First-principles data

Task: estimate the B3LYP-D4/C-PCM result for the second transition state in the aqueous cleavage of the Si-O bond of Si(OH)2-O in the ring Si(OH)2O(SiH2O)2 (a cluster model of strained SiO2) by water (helped by NH3) (3 further explicit waters, etchant at 1 mol/L, associative path; at this point: Si-O breaks).
Answer: Si-O distance (bond to the leaving group) 2.243 Å and magnitude of the imaginary frequency 194 cm-1

Q: What does B3LYP-D4/C-PCM give for the third transition state in the aqueous cleavage of the Si-O bond of Si(OH)3-OC(O)CH3 (a cluster model of deposited SiO2) by water (helped by H3PO4) (3 further explicit waters, etchant at 1 mol/L, associative path; at this point: Si-O breaks)?
A: The Si-O distance (bond to the leaving group) is 2.285 Å and the magnitude of the imaginary frequency is 158 cm-1.

Q: What does B3LYP-D4/C-PCM give for the third intermediate in the aqueous cleavage of the Si-O bond of SiF3-OAl(OH)3⁻ (a cluster model of a silicate of Al) by water (3 further explicit waters, in pure water, associative path; at this point: adduct)?
A: The Si-O distance (bond to the leaving group) is 1.709 Å.

Task: estimate the B3LYP-D4/C-PCM result for the third transition state in the aqueous cleavage of the Si-O bond of SiF3-OGa(OH)2(H2O) (a cluster model of a silicate of Ga) by water (3 further explicit waters, in pure water, associative path; at this point: Si-O breaks).
Answer: Si-O distance (bond to the leaving group) 2.539 Å and magnitude of the imaginary frequency 61 cm-1